Computed values

HfGe2SiO8 [P3], +1.2% isotropic strain within the (0001) plane
functional: HSE06@PBE
theoretical lowest direct bandgap: 5.331 eV